monoclinic magnesium indium selenide [C2/m, monoclinic]; r2SCAN meta-GGA; density ρ 4.80 g/cm3; formation energy with respect to competing phases -16 meV/atom; cohesive energy of the solid 3.31 eV/atom
rhombohedral CaMnO₂ [R-3m, rhombohedral]; r2SCAN meta-GGA; density ρ 4.33 g/cm3; formation energy with respect to competing phases 46 meV/atom; cohesive energy of the solid 5.26 eV/atom
orthorhombic LiMnO₄V [Cmcm, orthorhombic]; r2SCAN+U; density ρ 3.71 g/cm3; formation energy with respect to competing phases -5 meV/atom
orthorhombic CaMg₂Pt [Cmcm, orthorhombic]; r2SCAN meta-GGA; density ρ 5.20 g/cm3; formation energy with respect to competing phases -9 meV/atom; cohesive energy of the solid 3.47 eV/atom; Fermi-level density of states 0.55 per eV per atom
SnIrO4 [I41md]; r2SCAN meta-GGA; density ρ 9.09 g/cm3; cohesive energy of the solid 4.97 eV/atom; Fermi-level density of states 0.123 per eV per atom
cubic CaTl₃ [Pm-3m, cubic]; r2SCAN meta-GGA; density ρ 9.68 g/cm3; formation energy with respect to competing phases -10 meV/atom; Fermi-level density of states 0.50 per eV per atom
Mn2Ni2Al [I4/mmm]; r2SCAN+rVV10; density ρ 6.90 g/cm3; formation energy with respect to competing phases 16 meV/atom; cohesive energy of the solid 4.48 eV/atom; Fermi-level density of states 0.45 per eV per atom
tetragonal rhenium trioxide [P4₂/mnm, tetragonal]; DFT (PBE); density ρ 8.16 g/cm3; formation energy with respect to competing phases 197 meV/atom; cohesive energy of the solid 5.78 eV/atom; vs measured: ReO3 (Pm-3m): density 7.4 g/cm³
K2SeAt6 [P4/mnc]; r2SCAN+rVV10; density ρ 6.31 g/cm3; formation energy with respect to competing phases 58 meV/atom
rhombohedral yttrium chromite [R3c, rhombohedral]; r2SCAN+U; density ρ 5.65 g/cm3; formation energy with respect to competing phases 56 meV/atom; vs measured: YCrO3 (Pnma): density 5780 kg/m³
monoclinic AlKMgP₂ [C2/m, monoclinic]; LAK; density ρ 2.12 g/cm3; formation energy with respect to competing phases 33 meV/atom
monoclinic F₂O₉Pb₂Ti₄ [C2/m, monoclinic]; r2SCAN meta-GGA; density ρ 6.18 g/cm3; formation energy with respect to competing phases -4 meV/atom; cohesive energy of the solid 6.01 eV/atom